padmaite (PdBiSe), Pt(Pd), 1 in 8 by MACE-MPA-0 (machine-learned potential) -> substitutional energy 0.0 eV
α-B (R-3m), Sn substituting for B (6-fold site), 1 in 48 by HSE -> substitutional energy 8.1 eV